Compound	Symmetry	Case	Method	Remark	Result
tungsten disulfide	-	2D slab, +3.2% uniaxial strain in its plane, at right angles to a shortest lattice vector, other dimensions held	GFN1-xTB (tight binding)	-	frequency of the lowest Γ-point optical mode (negative values denote imaginary frequencies) 297.4 cm^-1
Sn4Si4C5Ge3	Pm	-2.25% biaxial strain in the (100) plane	DFT-PBEsol	doubtful	energy difference ΔE with respect to the unstrained lattice 12.81 meV/atom